Calculated properties

r2SCAN with hybrid band edges run on MgSrO2/4H-SiC (remark: a learned potential made the glass; this method failed a lab check: barrier for electrons) finished: conduction-edge offset (MgSrO2 relative to 4H-SiC) = -0.439 eV